formula	case	method	remark	result
the reaction Ru(C6H6)(chd)* + O* → Ru(C6H6)* + cyclo[CH(O)CH2CH2CHCHCH]* on Ru(10-15)	chd: 1,3-cyclohexadiene	RPBE//rev-vdW-DF2	this method puts whole depositions too far uphill	reaction energy (each species adsorbed separately) -0.97 eV
reaction Al(C2H5)* → Al* + C2H5* on Al-terminated Al3Ti(110)	-	optB88-vdW//rev-vdW-DF2	this method puts whole depositions too far uphill	reaction energy (each species adsorbed separately) 0.45 eV
2×1 reconstruction of the Si$_{0.5}$Ge$_{0.5}$ (100) surface terminated with one hydrogen per dimerized atom	reaction Si-H* + GeH4 → Si-GeH3* + H2, surface cell area 1.22 nm²	rev-vdW-DF2//r²SCAN+rVV10	not checked against measurements; one random arrangement of the alloy; other bonds change too	reaction energy (from the separated reactants to the adsorbed products) -0.37 eV; reaction energy (from the separated reactants to the separated products) -0.34 eV; desorption energy of the gaseous product 0.03 eV
dissociation of Al(CH$_{3}$CH(CH$_{2}$)CH$_{3}$)3Br* into Al(CH$_{3}$CH(CH$_{2}$)CH$_{3}$)3* and Br* on Al/Sc-terminated Al$_{3}$Sc(111)	-	r²SCAN+rVV10//rev-vdW-DF2	this method puts whole depositions too far uphill	reaction energy (each species adsorbed separately) -0.38 eV
reaction MoH2Cp2* + H* → MoHCp2* + H2* on Si-terminated tetragonal MoSi2(112)	-	optB88-vdW//rev-vdW-DF2	this method puts whole depositions too far uphill	reaction energy (each species adsorbed separately) 0.11 eV
reaction CCH$_{2}$CH$_{2}$CH(O)CHC* + O* → CCHCH$_{2}$CH(O)CHC* + OH* on the W(110) surface	-	RPBE//rev-vdW-DF2	not checked against measurements	reaction energy (each species adsorbed separately) 1.05 eV
elementary step SiBr$_{3}$I* + * → SiBr$_{3}$* + I* on C54-TiSi$_{2}$(111) with Si termination	-	RPBE//rev-vdW-DF2	not checked against measurements	reaction energy (each species adsorbed separately) -0.89 eV
(2×1)-reconstructed Si(100) carrying one Cl on every dimer atom	etch step (*Si)SiCl3 → *SiCl + SiCl2(g) (SiCl2 leaving; once the site has reacted with 2 HCl), 1.18 nm² supercell	r²SCAN+rVV10	not checked against measurements; includes the strain of a crowded layer	reaction energy (to the adsorbed products, before desorption) 1.01 eV
otherwise H-covered 4H-SiC(0001) with bilayer steps	reaction SiH2Cl* + H* → SiH2* + HCl(g) (elimination from an adsorbed fragment; the group's Cl leaves with the other site's H, and its Si atom bonds to that site) at two neighbouring atoms of a step's edge (C-SiH2Cl and C-H), 2.62 nm² cell	rev-vdW-DF2//r²SCAN+rVV10	not checked against measurements; the reference surface relaxed to a lower form	reaction energy (to the separated products) 3.10 eV; reaction energy (to the adsorbed products, before desorption) 2.88 eV; desorption energy of the gaseous product 0.22 eV
the reaction cyclo[C(CHC)CHCHCHCH]* → CHCHCHC(CH)CHC* on Rh(111)	-	r²SCAN+rVV10//rev-vdW-DF2	not checked against measurements; the slab's lower magnetic state isn't used	reaction energy (each species adsorbed separately) 0.51 eV
H-transfer step from adsorbed BHF$_{2}$ to the Mo(321) surface, BHF$_{2}$* → BF$_{2}$* + H*	-	r²SCAN+rVV10//rev-vdW-DF2	not checked against measurements	reaction energy (each species adsorbed separately) -0.24 eV
hydrogenated amorphous silicon carbide (SiC:H) with 42% H (modelled as Si40C44H60)	reaction Si-CH3 + HCl → Si-Cl + CH4 of one molecule with one Si-CH3 bond, at one 1.87 Å bond picked for a low transition state, with the attacked Si bonded to 1 H and 3 C, and the leaving C to 3 H and 1 Si at angles of 107°, 112° and 114° to the bond	rev-vdW-DF2 on r²SCAN+rVV10 geometries	the same calculation in r2SCAN+rVV10 missed its lab check on reaction energies; the glass is a bond-switching model	reaction energy (from the free gas and the empty glass, with the by-product removed to the gas, negative if favourable) -1.17 eV
elementary step cyclo[CCCHCHCHCH]* + O* -> cyclo[CCCCHCHCH]* + OH* on the Ir(211) surface	-	optB88-vdW//rev-vdW-DF2	not checked against measurements	reaction energy (each species adsorbed separately) 0.14 eV
C$_{2}$H$_{2}$(a) → CHC(a) + H(a) on CoSi(100)-Co/Si	-	optB88-vdW//rev-vdW-DF2	not checked against measurements	reaction energy (each species adsorbed separately) 0.53 eV
CH$_{3}$CHCHC(a) → CH$_{2}$CHCHC(a) + H(a) on TiN(100)-N/Ti	-	optB88-vdW//rev-vdW-DF2	not checked against measurements	reaction energy (each species adsorbed separately) 0.60 eV
Cu(111) with 1.1×10¹⁴ Br/cm² on its terrace	etch step *CuBr + *Br → CuBr2(g) (the Cu is an adatom, and takes Br from the terrace), 0.88 nm² supercell	RPBE//r²SCAN+rVV10	not checked against measurements	reaction energy (to the adsorbed products, before desorption) -0.14 eV
PH$_{2}$(ads) → PH(ads) + H(ads) on Al-terminated RuAl(100)	-	r²SCAN+rVV10//rev-vdW-DF2	not checked against measurements	reaction energy (each species adsorbed separately) 0.05 eV
surface reaction SiH$_{2}$Cl$_{2}$(a) → SiHCl$_{2}$(a) + H(a) on the Si termination of TiSi(210) (unit cell axes b < c < a)	-	RPBE//rev-vdW-DF2	not checked against measurements	reaction energy (each species adsorbed separately) -0.14 eV
AlN(0001), with NH2 on three in four of the top Al atoms and NH3 on the rest	reaction NH2* + aniline → NHPh* + NH3, 1.00 nm² cell	r²SCAN+rVV10	not checked against measurements; other bonds change too; the polar slab has an unscreened field	reaction energy (from the separated reactants to the separated products) 0.35 eV; desorption energy of the gaseous product 0.34 eV
splitting of Al(C$_{2}$H$_{5}$)F* into AlF* + C$_{2}$H$_{5}$* on the mixed aluminum/rhodium-terminated RhAl(110) surface	-	rev-vdW-DF2	this method puts whole depositions too far uphill	reaction energy (each species adsorbed separately) 0.19 eV
ZrO$_{2}$ glass	reaction Zr-O + NH3 → Zr-NH2 + H-O of one molecule with one Zr-O bond, mean value for 3 representative bonds	rev-vdW-DF2 on r²SCAN+rVV10 geometries	the same calculation in r2SCAN+rVV10 missed its lab check on reaction energies; a learned potential made the glass; the search is unsure in glasses with a metal; at some sites the attacked bond doesn't fully break; at some sites it includes a lasting rearrangement of the glass	reaction energy (from the free gas and the empty glass, negative if favourable) 1.94 eV
a-Al$_{2}$O$_{3}$ (7.2 OH/nm²)	reaction O-[C3H9Si]* + MoOF4 → O-MoOF3* + [C3H9Si]F at a full inhibitor layer of (dimethylamino)trimethylsilane (bound by SiMe3(NMe2) + H* → SiC3H9* + C2H7N; 2.7 per nm²), surface cell area 1.11 nm²	rev-vdW-DF2//r²SCAN+rVV10	not checked against measurements; one patch of a glass that a learned potential made; the slab has a lower form	reaction energy (from the separated reactants to the adsorbed products) -1.11 eV; reaction energy (from the separated reactants to the separated products) -0.85 eV
dissociation step *CHCC → *CH + *C2 on the (111) facet of Ni	-	optB88-vdW//rev-vdW-DF2	not checked against measurements	reaction energy (each species adsorbed separately) 0.23 eV
SiCl$_{2}$I* dissociation to SiClI* + Cl* on Si-terminated PtSi(011) (cell axes ordered b < a < c)	-	RPBE//rev-vdW-DF2	not checked against measurements	reaction energy (each species adsorbed separately) -0.20 eV